Simulation summary

HSE run on theta-Al2O3 (space group C2/m), vacancy of Al next to a vacancy of O, charge +1, spin 1, on the Al site with 4 O at a mean 1.77 Å and the O site with 3 Al at a mean 1.83 Å, about C1 symmetry, nucleus: Al with 6 O at 1.85 to 1.99 Å, 1.89 Å from the atom with the most spin, mean of 2 alike (remark: the isotropic part lacks core polarization) finished: ²⁷Al principal hyperfine constant Aii (smallest in magnitude) = -10.9 MHz, intermediate-magnitude principal value of the ²⁷Al hyperfine tensor = -12.6 MHz, ²⁷Al principal hyperfine constant Aii (largest in magnitude) = -12.8 MHz